{"formula": "diamond cubic Si", "sg": "Fd-3m", "case": "Zn on Si's site next to interstitial Li, charge 0, spin 1/2, about C1 symmetry, nucleus: Li with 1 Zn at 2.38 Å and 9 Si at 2.49 to 2.84 Å, part of the defect, 2.68 Å from the atom with the most spin", "xc": "PBEsol on HSE06 geometries", "remark": "probably depends on the cell's size", "⁷Li isotropic hyperfine coupling constant [MHz]": -0.79, "dipolar HFCC A_dip of ⁷Li (A∥ = A_iso + 2A_dip) [MHz]": -0.31, "⁷Li quadrupolar coupling constant CQ [MHz]": 0.06, "local spin population from Voronoi analysis [electrons]": 0.011}
{"formula": "beta-Ga2O3", "sg": "C2/m", "case": "vacancy–lithium defect pair (V_{O}–Li_{Ga}), charge +2, spin 1, on the Ga site with 4 O at a mean 1.84 Å and the O site with 3 Ga at a mean 1.91 Å, about Cs symmetry, nucleus: Li with 3 O at 1.76 to 1.84 Å, part of the defect, 1.84 Å from the atom with the most spin", "xc": "PBEsol on HSE06 geometries", "⁷Li isotropic hyperfine coupling constant [MHz]": -3.51, "dipolar HFCC A_dip of ⁷Li (A∥ = A_iso + 2A_dip) [MHz]": 1.42, "⁷Li quadrupolar coupling constant CQ [MHz]": -0.41, "local spin population from Voronoi analysis [electrons]": -0.004}